Computed values

LAK predicts that TiHfSiN [R3m] (remark: doubtful: it includes the strain energy of another functional's geometry) has a formation energy of -0.96 eV atom⁻¹.

PET-MAD-S 1.6+D3(BJ) (machine-learned potential) predicts that ordered Hf$_{0.25}$Zr$_{0.75}$S$_{0.5}$Se$_{1.5}$ [Pm] has a formation energy of -1.65 eV atom⁻¹.

PET-MAD-S 1.6 (machine-learned potential) predicts that ordered HfSi$_{1.5}$Ge$_{2.5}$ [R3m] has a formation energy of 0.19 eV atom⁻¹.

GGA-PBEsol predicts that Fe$_3$Sn [Fm$\bar{3}$m] has a formation energy of 0.04 eV atom⁻¹.

PET-OMat-S (machine-learned potential) gives cubic CsSnI3 [Pm-3m] a formation energy of -1.08 eV atom⁻¹.

GGA-PBE predicts that Zr$_3$SiO$_8$ [R$\bar{3}$m] has a formation energy of -3.03 eV atom⁻¹.

DFT-LDA gives Al$_4$N$_3$Sb [P3m1] (remark: doubtful: it includes the strain energy of another functional's geometry) a formation energy of -0.85 eV atom⁻¹.

r2SCAN+rVV10 gives SnHg3S4 [P4/mmm] (remark: doubtful: it includes the strain energy of another functional's geometry) a formation energy of -0.24 eV atom⁻¹.

GGA-PBE gives AlB2-type ScB$_2$ a formation energy of -0.85 eV atom⁻¹. Experiment gives it a formation enthalpy of -307 kJ/mol (AlB2 type, solution calorimetry).

vdW-DF-cx gives ordered ZrS$_{0.5}$Se$_{1.5}$ [P$\bar{3}$m1] (P$\bar{3}$m1 site ordering, fraction of unlike pairs = 25%) (remark: doubtful: it includes the strain energy of another functional's geometry) a formation energy of -1.44 eV atom⁻¹.

PBE+U predicts that Ag$_4$VFe$_3$O$_8$ [P1] has a formation energy of -1.37 eV atom⁻¹.

WC gives ordered Hg$_{0.5}$Cd$_{0.5}$Se$_{0.25}$S$_{0.25}$Te$_{0.5}$ [Pmm2] (remark: doubtful: it includes the strain energy of another functional's geometry) a formation energy of -0.31 eV atom⁻¹.